alpha-Ga2O3 [R-3c], N on O's site, charge +5, N relaxed off the site, like an interstitial beside a vacancy, no free-carrier scattering, 1e20 defects/cm³, averaged over directions by HSE06 (partly with r²SCAN force constants) + T-matrix and Boltzmann transport (remark: the same calculation in r2SCAN missed its lab check on dopants that give free carriers) => lattice thermal conductivity at 300 K (with only the defect's mass change) 14.7 W/(m K)
the reaction CCHCHCC* → CHCHC* + C2* on Sc/Si-terminated ScSi(010) (axes c < a < b) by RPBE//rev-vdW-DF2 => activation barrier from the adsorbed reactant 1.00 eV
amorphous 3:2:1 indium-gallium-zinc oxide, O atom (of a hydroxyl; neighbours Zn at 2.20 Å (which has 4 O), In at 2.24 Å (6 O), In at 2.26 Å (5 O); H at 0.968 Å; 0.97 Å from the defect) at interstitial H (charge -1; as a hydroxyl; nearest metals In at 2.6 Å, Zn at 2.6 Å, In at 2.7 Å, Ga at 2.8 Å and Ga at 3.0 Å) by DFT (r2SCAN) (remark: not checked against measurements; a learned potential made the glass; it may ionize in a larger cell; metals trap two of the electrons, and in HSE06 such forms are almost never as stable as charge +1; without the cell's charged background, about 0.2 eV higher per unit of positive charge; with the core hole its sign may differ) => initial-state O 1s binding-energy shift (relative to its element's mean in the defect-free film) 0.82 eV, initial-state O 1s binding-energy shift (relative to the same atom without the defect) 0.90 eV
Re transport along the coincidence interface of Rh(111) with α-Al2O3(0001), Al-terminated, 3:1 supercell match, relative rotation 30°, with the strain (-2.2% and -2.2%) applied to Al2O3 by DFT (r2SCAN) (remark: this method missed its lab check; an idealized interface; not relaxed in its magnetic state; the cell's two interfaces act on each other across the thin layer) => segregation energy from its most stable site in bulk Rh (negative if bound) -0.25 eV